| Crystal | Space group | Case | Theory | Calculated minimum direct band gap [eV] |
|---|---|---|---|---|
| monoclinic strontium peroxide | #15 | under an applied pressure of 10 GPa | DD-RSH-CAM | 6.525 |
| tetragonal LiScSe4Zn2 | #121 | under an applied pressure of 0.5 GPa | PBEsol0 | 3.942 |